DFT results

According to r2SCAN, Li2Si2O5 (space group Ccc2) has a net magnetic moment μ of 0.00 Bohr magnetons per atom.